Computed values

When the reaction SiMe2Cl2 → SiMe2Cl* + Cl* (SiMe2Cl2 = dichlorodimethylsilane) on amorphous Al2O3 with 7.2 OH per nm² (1.11 nm² cell) is calculated with r²SCAN+rVV10 (remark: not checked against measurements; a product has no bond to the surface, and might desorb; one patch of a glass that a learned potential made; the slab has a lower form), the ΔE_r for forming the adsorbed products from the non-interacting reactants, with the surface annealed is -1.40 eV. We ran rev-vdW-DF2//r²SCAN+rVV10 on the reaction [C2H3O2]* + Ru(tmm)(CO)3 → [C2H3O2]Ru(tmm)(CO)2* + CO (Ru(tmm)(CO)3 = tricarbonyl(trimethylenemethane)ruthenium) at a full inhibitor layer of acetic acid (bound by AcOH + OH* → C2H3O2* + H2O; 4.1 per nm²) on amorphous TiO₂ surface bearing 4.1 OH groups per nm² (1.46 nm² supercell) (remark: not checked against measurements; one patch of a glass that a learned potential made) and found that its energy change of reaction from isolated reactants to adsorbed products is 0.84 eV and its E(separated products) − E(separated reactants) is 1.07 eV. When Al(N(CH₃)₂)Br₂(ad) dissociation to Al(N(CH₃)₂)Br(ad) + Br(ad) over Al₃Ti(110) (Al termination) is calculated with r²SCAN+rVV10//rev-vdW-DF2 (remark: this method puts whole depositions too far uphill), the reaction energy with each species adsorbed separately is 0.14 eV. We ran optB88-vdW//rev-vdW-DF2 on cleavage of fluorine from surface-bound SiFN(CH₃)₂, with SiN(CH₃)₂ and F both staying adsorbed, on tetragonal MoSi₂(112) terminated by silicon (remark: not checked against measurements; the surface itself rearranges) and found that its reaction energy with each species adsorbed separately is 0.02 eV. We ran HSE06-D3(BJ)//r²SCAN+rVV10 on the reaction SiH2* → SiH* + H* (decomposition of an adsorbed fragment; the group's H moves to a surface Si atom that is two bonds from its site) bridging the two atoms of one dimer (Si and Si) on otherwise clean Si(001)-2×1, with one C atom in the nearest like top site that isn't bonded to the site (2.36 nm² cell) (remark: not checked against measurements; the path was followed in a higher electronic state) and found that its reaction energy is 0.13 eV. When AlClF₂* → AlClF* + F* on Al/Ir-terminated IrAl(110) is calculated with rev-vdW-DF2 (remark: this method puts whole depositions too far uphill), the reaction energy with each species adsorbed separately is 0.66 eV. When the reaction Al(CH3)I2* → AlI2* + CH3* on Al-terminated Al3Ta(110) is calculated with rev-vdW-DF2 (remark: this method puts whole depositions too far uphill), the reaction energy with each species adsorbed separately is 0.48 eV. We ran r²SCAN+rVV10//rev-vdW-DF2 on CH₂CCCH₂CHC* → CH₂CCCHCHC* + H* on Ir(211) (remark: not checked against measurements) and found that its reaction energy with each species adsorbed separately is -0.42 eV. We ran RPBE//rev-vdW-DF2 on the reaction AlH2(Me-amd)* → AlH2* + Me-amd* on Al-terminated RuAl(100) (Me-amd: N,N'-dimethylacetamidinate) (remark: this method puts whole depositions too far uphill) and found that its reaction energy with each species adsorbed separately is -0.15 eV. We ran r²SCAN+rVV10 on the reaction HCOOH → CHO2* + H* (by C-H scission) on bare ruthenium(0001) (1.01 nm² supercell) (remark: not checked against measurements) and found that its ΔE_r for forming the adsorbed products from the non-interacting reactants, with the surface annealed is -1.74 eV. When the dissociation of adsorbed SiH₃I into adsorbed SiH₂I and adsorbed H on the Si-terminated (021) surface of C49-TiSi₂ (indexed with a < c < b) is calculated with rev-vdW-DF2 (remark: not checked against measurements), the reaction energy with each species adsorbed separately is -1.12 eV. When the elementary step Si(CH₃)(OC(CH₃)(CHC(CH₃)(O)))* → SiOC(CH₃)(CHC(CH₃)(O))* + CH₃* over Mo(110) is calculated with optB88-vdW//rev-vdW-DF2 (remark: not checked against measurements), the reaction energy with each species adsorbed separately is 0.36 eV. When the reaction O-H* + HfCp(NMe2)3 → O-Hf(C5H5)(NMe2)2* + HNMe2 (HfCp(NMe2)3 = (cyclopentadienyl)tris(dimethylamido)hafnium) at a full inhibitor layer of methanesulfonic acid (bound by MeSO3H + OH* → CH3SO3* + H2O; 4.2 per nm²), less one molecule per cell, on amorphous HfO₂ surface bearing 6.7 OH groups per nm² (1.19 nm² supercell) is calculated with HSE06-D3(BJ)//r²SCAN+rVV10 (remark: not checked against measurements; a spectator ligand has slipped on or left its metal; one patch of a glass that a learned potential made; the reference layer relaxed to a lower form), the energy change of reaction from isolated reactants to adsorbed products is 0.55 eV. When the reaction Ti(CH3)Cl3* + Al* → Ti(CH3)Cl2* + AlCl* on Al-terminated γ-TiAl(110) is calculated with rev-vdW-DF2 (remark: this method puts whole depositions too far uphill), the reaction energy with each species adsorbed separately is -0.36 eV. When the reaction CH3* + H* → CH4(g) (recombinative desorption) at two neighbouring top atoms (Ga-CH3 and Ga-H) on otherwise H-passivated GaN(0001) slab in which one Al replaces the nearest like top-layer atom not bonded to the reactive site (H on 3 of every 4 surface atoms, 1.05 nm² slab cell) is calculated with r²SCAN+rVV10 (remark: not checked against measurements), the reaction energy with products at infinite separation is 2.11 eV, the reaction energy with products still adsorbed is 2.02 eV and the energy required to desorb the gaseous product is 0.09 eV. When H loss from adsorbed CH₂C(CH₂)NH₂ to give CH₂C(CH)NH₂* and H* on β-Mo₂N(001) with Mo/N termination is calculated with r²SCAN+rVV10//rev-vdW-DF2 (remark: not checked against measurements; the program warned about an electronic state), the reaction energy with each species adsorbed separately is -0.20 eV. We ran r²SCAN+rVV10//rev-vdW-DF2 on cyclo[C(CH₂CH₃)CH₂CH₂CH₂CH]* ⟶ cyclo[C(CH₂CH₃)CH₂CH₂CHCH]* + H* on NiSi₂(111) with Si termination (remark: not checked against measurements) and found that its reaction energy with each species adsorbed separately is -0.02 eV. We ran RPBE//rev-vdW-DF2 on the reaction SiCl2I* → SiCl2* + I* on Si-terminated tetragonal WSi2(112) (remark: not checked against measurements) and found that its reaction energy with each species adsorbed separately is -0.32 eV. We ran RPBE//rev-vdW-DF2 on C₂H₂* → CHC* + H* on Co(0001) (remark: not checked against measurements) and found that its reaction energy with each species adsorbed separately is 0.34 eV. When the reaction [C4H10N]* + HfCp(NMe2)3 → NMe2* + [C4H10N]Hf(C5H5)(NMe2)2 (HfCp(NMe2)3 = (cyclopentadienyl)tris(dimethylamido)hafnium) at a full inhibitor layer of butylamine (bound by BuNH2 → C4H10N* + ½ H2; 6.1 per nm²), less one molecule per cell, on bare copper(111) (1.48 nm² supercell) is calculated with optB88-vdW//r²SCAN+rVV10 (remark: not checked against measurements), the energy change of reaction from isolated reactants to adsorbed products is -0.45 eV and the E(separated products) − E(separated reactants) is 0.83 eV. We ran r²SCAN on r²SCAN+rVV10 geometries on the reaction Si-O + HCl → Si-Cl + H-O of one molecule with one Si-O bond in Si₂₂C₂₂O₃₃H₆₆ model of organosilicate glass (SiCOH) with a methyl-to-silicon ratio of 1 (on average for 3 bonds taken as representative) (remark: the same calculation in r2SCAN+rVV10 missed its lab check on reaction energies; the glass is a bond-switching model) and found that its reaction energy relative to the gas-phase molecule and the pristine glass (negative = exothermic) is 0.51 eV. When the reaction O-Hf(NEt2)3* → O-HfH(NEt2)2* + EtN=CHMe (β-hydride elimination; following O-H* + Hf(NEt2)4 → O-Hf(NEt2)3* + HNEt2; the grafted Hf is bonded to one O and one OH of the surface) on hydroxylated α-cristobalite SiO₂(101) with 4.9 single silanols per nm² (1.63 nm² surface cell) is calculated with r²SCAN+rVV10 (remark: not checked against measurements), the best-site reaction energy, products separated is 2.16 eV. We ran r²SCAN+rVV10 on the reaction [C4H9S]* + Hf(NMe2)4 → NMe2* + [C4H9S]Hf(NMe2)3 (Hf(NMe2)4 = tetrakis(dimethylamido)hafnium) at a full inhibitor layer of butanethiol (bound by BuSH + OH* → C4H9S* + H2O; 4.1 per nm²), less one molecule per cell, on amorphous MoO3 with 4.1 OH per nm² (a model of molybdenum's native oxide) (1.46 nm² cell) (remark: not checked against measurements; one patch of a glass that a learned potential made) and found that its E(separated products) − E(separated reactants) is 0.79 eV. When the reaction Si-H* + HfCl4 → Si-Cl* + HfHCl3 on β-Si3N4(0001) with 6.0 Si-H and 6.0 NH per nm² (1.50 nm² cell) is calculated with HSE06-D3(BJ)//r²SCAN+rVV10 (remark: not checked against measurements), the energy change of reaction from isolated reactants to adsorbed products is 0.03 eV, the E(separated products) − E(separated reactants) is 0.94 eV and the energy of desorption of the volatile product is 0.91 eV. When the reaction Si-H* + SiH3Cl → Si-SiH3* + HCl on dimerized Si(100)-(2×1) surface saturated with one H atom per dimer atom (1.18 nm² supercell) is calculated with ωB97M-V//r²SCAN+rVV10 (remark: not checked against measurements), the energy change of reaction from isolated reactants to adsorbed products is 0.49 eV, the E(separated products) − E(separated reactants) is 0.65 eV and the energy of desorption of the volatile product is 0.16 eV. We ran optB88-vdW//rev-vdW-DF2 on AlFI* → AlF* + I* on Al/Ni-terminated NiAl(110) (remark: this method puts whole depositions too far uphill) and found that its reaction energy with each species adsorbed separately is 0.06 eV. We ran HSE06-D3(BJ)//r²SCAN+rVV10 on the reaction SiCl2(g) → SiCl2* (addition to dangling bonds; the Si atom bridges the two sites) at neighbouring atoms of two dimers in one row (bare Ge and bare Ge) on clean Ge(001)-(2×1) (2.56 nm² surface cell) (remark: not checked against measurements) and found that its product energy referenced to the separated reactants is -2.29 eV. When TaI₅* + SiI₃* → TaI₄* + SiI₄* on TaSi₂(101̄2) (Si termination) is calculated with RPBE//rev-vdW-DF2 (remark: this method puts whole depositions too far uphill), the reaction energy with each species adsorbed separately is 0.06 eV. We ran r²SCAN+rVV10//rev-vdW-DF2 on the reaction hfac* + CH3OH* → Hhfac* + CH3O* on Rh(211) (Hhfac: hexafluoroacetylacetone (enol), hfac: hexafluoroacetylacetonate) (remark: not checked against measurements; the slab's lower magnetic state isn't used) and found that its reaction energy with each species adsorbed separately is -0.34 eV. When the reaction NH2* + H* → NH3(g) (recombinative desorption) at two neighbouring top atoms (In-NH2 and Ga-H) on GaN(0001) surface with spectator H adatoms away from the reaction site (H on 3 of every 4 surface atoms, 1.05 nm² slab cell) is calculated with RPBE//r²SCAN+rVV10 (remark: not checked against measurements; the surface rearranged as it relaxed), the reaction energy with products at infinite separation is 1.14 eV, the reaction energy with products still adsorbed is 0.04 eV and the energy required to desorb the gaseous product is 1.10 eV. When the ligand-loss step on N/Ti-terminated TiN(100) (Ti(N(CH₃)₂)(NH₃)* → Ti(NH₃)* + N(CH₃)₂*) is calculated with r²SCAN+rVV10//rev-vdW-DF2 (remark: this method puts whole depositions too far uphill), the reaction energy with each species adsorbed separately is 1.41 eV. When the Langmuir–Hinshelwood reaction between Al(CH₃CH(CH₂)CH₃)2* and RhCl₃* yielding Al(CH₃CH(CH₂)CH₃)2Cl* and RhCl₂* on the Al/Rh-terminated RhAl(110) slab is calculated with optB88-vdW//rev-vdW-DF2 (remark: this method puts whole depositions too far uphill; an adsorbate has partly split), the reaction energy with each species adsorbed separately is -0.88 eV.